With DFT-r2SCAN, we obtain for Ca4AlP (space group P2/c) a V/N of 33.5 Å³/atom.
With r2SCAN+rVV10, we obtain for Rb2NaGeAs2 (space group Ibam) a V/N of 29.4 Å³/atom.
With r2SCAN+rVV10, we obtain for KAc<sub>2</sub>Cl<sub>7</sub> (potassium actinium chloride) (space group R-3m) a V/N of 31.5 Å³/atom.
Calculations on the Y-Ru-Ag compound Y<sub>5</sub>RuAg<sub>2</sub> (space group Pbam) with DFT-r2SCAN yield a V/N of 25.6 Å³/atom.
With DFT-r2SCAN, we obtain for ScRuCu2 (space group #123) a V/N of 14.0 Å³/atom.
Calculations on FrBe<sub>2</sub>(BO<sub>3</sub>)F<sub>2</sub> (space group R32) with DFT-r2SCAN yield a V/N of 14.1 Å³/atom.
With r2SCAN+U, we obtain for Pb<sub>2</sub>NiPuO<sub>8</sub> (lead nickel plutonium oxide) (space group Cmmm) a V/N of 13.5 Å³/atom.
With r2SCAN+rVV10, we obtain for C9H12O5 (space group P-1) a V/N of 8.1 Å³/atom.
Calculations on CeNpBr6 (space group C2/m) with r2SCAN+rVV10 yield a V/N of 36.4 Å³/atom.
Calculations on K<sub>2</sub>MnPo<sub>2</sub> (space group Ibam) with r2SCAN+rVV10 yield a V/N of 37.9 Å³/atom.
With DFT-r2SCAN, we obtain for SrIn(BO<sub>3</sub>)<sub>2</sub> (space group R-3) a V/N of 12.5 Å³/atom.
With DFT-r2SCAN, we obtain for SmMn<sub>2</sub>Si<sub>2</sub> (samarium manganese silicide) (space group I4/mmm) a V/N of 17.3 Å³/atom.
Calculations on BaZnMnSe<sub>3</sub> (barium zinc manganese selenide) (space group Cmcm) with r2SCAN+rVV10 yield a V/N of 24.6 Å³/atom.
Calculations on the La-Y-Sc compound LaYSc<sub>2</sub> (space group Amm2) with DFT-r2SCAN yield a V/N of 30.5 Å³/atom.
Calculations on MgRhPtIn (space group F-43m) with DFT-r2SCAN yield a V/N of 16.0 Å³/atom.
Calculations on BaSr<sub>2</sub>GaO (barium strontium gallium oxide) (space group P4/mmm) with r2SCAN+rVV10 yield a V/N of 28.2 Å³/atom.
With DFT-r2SCAN, we obtain for TlSm<sub>2</sub>F<sub>7</sub> (thallium samarium fluoride) (space group Cmmm) a V/N of 18.5 Å³/atom.
With DFT-r2SCAN, we obtain for CaNiRh<sub>2</sub>C (calcium nickel rhodium carbide) (space group P4/mmm) a V/N of 13.4 Å³/atom.
With DFT-r2SCAN, we obtain for Ta5Mo4Ni (space group P4/mmm) a V/N of 16.2 Å³/atom.
Calculations on the La-Ag-In compound La<sub>4</sub>AgIn<sub>3</sub> (space group P4/mmm) with DFT-r2SCAN yield a V/N of 30.1 Å³/atom.
Calculations on C<sub>22</sub>H<sub>14</sub>Br<sub>2</sub>N<sub>2</sub> (space group Pnc2) with r2SCAN+rVV10 yield a V/N of 11.0 Å³/atom.
With DFT-r2SCAN, we obtain for LaAu2Zn5 (space group Immm) a V/N of 18.7 Å³/atom.
With r2SCAN+rVV10, we obtain for Na<sub>3</sub>Pu<sub>3</sub>SnSe<sub>8</sub> (sodium plutonium tin selenide) (space group R-3m) a V/N of 27.4 Å³/atom.
Calculations on PrCu2Sn2 (space group P4/nmm) with DFT-r2SCAN yield a V/N of 21.1 Å³/atom.